DFT results

1. Mg2GaSbN4 (space group Pmn2_1): DFT (LDA) (remark: doubtful) hole effective mass (harmonic mean over directions) 0.578 mₑ
2. AuPO4 (space group I-4): mBJ (remark: doubtful) hole effective mass (harmonic mean over directions) 3.923 mₑ
3. CuSiPS (space group R3m): DFT (r2SCAN) hole effective mass (harmonic mean over directions) 0.510 mₑ, Hill-averaged shear modulus GH 50.66 GPa, VRH Young's modulus 130.4 GPa, C11 187.1 GPa, C12 79.47 GPa
4. In3GaP2Sb2 (space group Cm): HISS+SOC hole effective mass (harmonic mean over directions) 0.110 mₑ
5. Sr2Ca2IBr7 (space group Cm): r2SCAN+D3(BJ) hole effective mass (harmonic mean over directions) 1.229 mₑ, highest zone-center phonon frequency of the computed cell 215.7 cm^-1, E_mix (ref. SrCaI4 and SrCaBr4, both P2/m) 3.176 meV/atom
6. AgHg2AlTe4 (space group I-42m): r2SCAN+rVV10 hole effective mass (harmonic mean over directions) 0.138 mₑ
7. NaIrS2 (space group P-3m1): DFT-PBEsol hole effective mass (harmonic mean over directions) 0.887 mₑ, Hill-averaged shear modulus GH 40.33 GPa, VRH Young's modulus 103.2 GPa, C11 178.9 GPa, C12 62.44 GPa
8. AgCdICl2 (space group Cm): DFT-PBEsol (remark: doubtful) hole effective mass (harmonic mean over directions) 0.823 mₑ
9. Sr2PdH4 (space group I4/mmm): DFT-PBEsol hole effective mass (harmonic mean over directions) 1.028 mₑ, Hill-averaged shear modulus GH 23.04 GPa, VRH Young's modulus 58.49 GPa, C11 85.06 GPa, C12 18.26 GPa
10. Sn2As2Te5 (space group P-3m1): mTASK (remark: doubtful: the gap is so narrow that the bands may be inverted) hole effective mass (harmonic mean over directions) 0.074 mₑ
11. Bi3Tl3Se2STe3 (space group Cm): DFT (r2SCAN) hole effective mass (harmonic mean over directions) 0.229 mₑ
12. ordered Mg0.5Hg0.5S (space group R-3m): HLE17 hole effective mass (harmonic mean over directions) 1.205 mₑ
13. Al2SnTe (space group I-42d): EV93 hole effective mass (harmonic mean over directions) 0.353 mₑ
14. Na2CaZnF6 (space group Fm-3m): PBEsol+D3 hole effective mass (harmonic mean over directions) 1.979 mₑ
15. Li2InGaSe2Te2 (space group C2): r2SCAN+rVV10 hole effective mass (harmonic mean over directions) 0.423 mₑ
16. Mg2Zn3CdSe6 (space group P1): DFT (r2SCAN) hole effective mass (harmonic mean over directions) 0.468 mₑ, Hill-averaged shear modulus GH 21.51 GPa, VRH Young's modulus 57.29 GPa, highest zone-center phonon frequency of the computed cell 289.6 cm^-1, E_mix (ref. MgZn2Se3 and MgCd2Se3, both Cmc21) 3.767 meV/atom, isotropic Poisson ratio (VRH) 0.332